DFT results

| Formula | Case | Method | Remark | (0/-2) charge transition level above the a-La2O3 VBM [eV] | CTL (0/-2) depth below the a-La2O3 CBM [eV] | (0/-2) charge transition level above the a-SiO2 VBM [eV] | CTL (0/-2) depth below the a-SiO2 CBM [eV] |
|---|---|---|---|---|---|---|---|
| interstitial-type O defect near the boundary of non-crystalline La2O3 on non-crystalline SiO2 | 2.0 Å into the amorphous SiO2 from interface 1, bonded to 1 La + 1 O + 1 Si at charge 0, bonded to 2 Si at charge -2 | HSE06 hybrid DFT | one site in one model; includes a wider rearrangement of the stack; not converged with the cell's size; this method missed its lab check | 0.95 | 3.77 | 2.98 | 4.49 |